First-principles data

Compound	Space group	Case	experiment	Theory	Remark	Total (electronic + ionic) dielectric constant
yttria (Y₂O₃)	Pbcn, #60	under 20 GPa pressure	Y2O3 (cubic, Ia-3) at ambient pressure: static permittivity = 15	PBEsol	-	17.7
Cu₂Au₂SnPbO₄	C2, #5	-	-	PBEsol	doubtful	19.3
MgCu2SiS4	Pmn21	-	-	r2SCAN	-	8.0
hexagonal delafossite YCuO₂	-	-	-	PBEsol	-	10.9
Ba3HfZrSnO9	P3m1	-	-	PBEsol	-	33.6
K3WO3F3	R3	-	-	PBEsol	-	7.0
Ca2GeO4	Pbam	-	-	r2SCAN	-	37.7
Mg₂Zn₃Te₅	I-4m2, #119	uniaxial strain ∥ [110]: -0.75%	-	PBEsol	-	10.0
K₄H₂ClBr	P2/m, #10	-	-	PBEsol	-	7.0
AcKSe₂	R-3m, #166	-	-	PBEsol	-	11.9
LuNbS4	I41/a	-	-	r2SCAN	doubtful	24.0
SrBaO₄	C2, #5	keeping the SrCaO₄ lattice	-	PBEsol	doubtful: this method may have relaxed the cell to another structure than the given one	10.3
Ca₄GeSe₅	I4, #79	-	-	PBEsol	-	22.1
Cs2H6GeO6	R-3	-	-	r2SCAN	-	6.4
SrHOBr	P3m1, #156	-	-	PBEsol	-	8.7
Cd₂MgZn₃O₆	P1, #1	-	-	r2SCAN	doubtful	9.3